Calculated properties

Crystal  Space group  Method  Result
Ac2FeCrO6  R-3  r²SCAN+U  lead of parallel spins with both orders on one structure -17.2 meV per magnetic atom; change of the lead of parallel spins for each 1% more volume 2.01 meV per magnetic atom; excess volume of parallel spins over the opposed order 0.28 %; size of the moments with parallel spins over that in the opposed order 1.02; size of the change in the lead of parallel spins for 1% more volume 2.01 meV per magnetic atom; size of the change of volume that would bring the two orders level 7.5 %
CaLi4S3  P-43m  hybrid DFT (HSE06)  calculated band gap 2.14 eV
LaRbSe4  P4/nbm  DFT (PBE)  net moment 0.00 μB per atom
Ni2BaGeP  Pnma  r²SCAN+rVV10  volume 19.3 Å³ per atom
InCo2Se2  I4/mmm  DFT (r2SCAN)  largest atomic moment 2.14 μB; magnetisation 0.00 T; size of the spin polarisation at Fermi level 0.0 %; lead of parallel spins over the best other order -6 meV per magnetic atom
RbFeO2  Pna21  DFT (r2SCAN)  calculated band gap 2.82 eV
Si3O4Br2Cl2  I4_1  DFT (r2SCAN)  energy above competing phases 19 meV/atom
VPa4S5  R-3m  DFT (r2SCAN)  shear modulus 45 GPa; Young's modulus 119 GPa
Mg5Be3B12  P2/m  DFT (PBE)  density 2.53 g/cm³; energy above competing phases 47 meV/atom; cohesive energy 4.75 eV/atom; states at Fermi level 0.13 per eV per atom
Pd3Y2Te3  Imm2  r²SCAN+rVV10  shear modulus 30.7 GPa; Young's modulus 80.8 GPa
Li2P2S6  C2/m  TASK  calculated excess of the least direct gap over the band gap in TASK 0.35 eV
Ir2Sn3Se3  R-3  DFT (PBE)  calculated band gap 0.00 eV
TaRbS3  P6_3mc  hybrid DFT (HSE06)  calculated band gap 0.81 eV
SnRbF3  R-3  hybrid DFT (HSE06)  calculated least direct gap 5.03 eV
ZrPd2Zn  Fm-3m  DFT (r2SCAN)  bulk modulus 156 GPa
TlThF5  C2/m  DFT (r2SCAN)  density 7.33 g/cm³; energy above competing phases 40 meV/atom; cohesive energy 5.50 eV/atom